Calculated properties

the gas-phase ligand exchange Co(tmeda)Cl2 + SiH(CH3)3 → CoH(tmeda)Cl + SiCl(CH3)3, tmeda: tetramethylethylenediamine by PW6B95-D3(BJ)//ωB97X-D3(BJ) (remark: not checked against measurements) -> enthalpy of activation at 298 K relative to the separated reactants on the quartet path 93.0 kJ/mol
gas-phase ligand exchange Hf(N(CH3)2)3Cp + Si2H6 → HfH(N(CH3)2)2Cp + CH3N(CH3)SiH2SiH3 by ωB97M-V//ωB97X-D3(BJ) (remark: not checked against measurements; the saddle lies below the separated products) -> activation enthalpy at 298 K relative to the separated reactants on the singlet surface 23.9 kJ/mol
gas-phase reaction WH2(O)F2 + H2 → WH3(O)F + HF by CCSD(T)//ωB97X-D3(BJ) (ωB97X-V for some structures) (remark: the same calculation in ωB97M-V missed its lab check on activation energies; its basis overbinds saddles with such heavy atoms, so the barrier is probably too low) -> activation enthalpy at 298 K relative to the separated reactants on the singlet surface 109.3 kJ/mol
gas-phase abstraction Ti(CH3CH(CH3)O)4 + CH3 → Ti(CH3CH(CH3)O)3(CH3C(CH3)O) + CH4 by PW6B95-D3(BJ)//ωB97X-D3(BJ) (remark: the same calculation in ωB97M-V missed its lab check on activation energies) -> activation enthalpy at 298 K relative to the separated reactants on the doublet surface 15.4 kJ/mol
the gas-phase protolysis SiH3N(CH3)2 + CH3C(O)OH → SiH2(N(CH3)2)(OC(CH3)(O)) + H2 by ωB97M-V//ωB97X-D3(BJ) (remark: this method missed its lab check on activation energies) -> activation enthalpy at 298 K relative to the separated reactants on the singlet surface 73.5 kJ/mol
bimolecular gas-phase abstraction step O + Ta(CH3O)5 → Ta(CH3O)4(HCHO) + OH by PBE0-D3(BJ)//ωB97X-D3(BJ) (remark: the same calculation in ωB97M-V missed its lab check on activation energies; the saddle lies below the separated products) -> H(TS) − H(separated reactants) at 298 K on the triplet (S = 1) surface -62.0 kJ/mol
bimolecular gas-phase addition step HBr + WO2Cl2 → WO(OH)BrCl2 by PW6B95-D3(BJ)//ωB97X-D3(BJ) (remark: not checked against measurements; part of the path wasn't followed, so the barrier may be higher) -> activation enthalpy at 298 K relative to the separated reactants on the singlet surface 32.6 kJ/mol
insertion channel of the gas-phase SiF2 + Ti(CH3)Cl3 reaction leading to Ti(SiF2CH3)Cl3 by CCSD(T)//ωB97X-D3(BJ) (remark: the same calculation in ωB97M-V missed its lab check on activation energies; its basis overbinds saddles with such heavy atoms, so the barrier is probably too low) -> activation enthalpy at 298 K relative to the separated reactants on the singlet surface 13.8 kJ/mol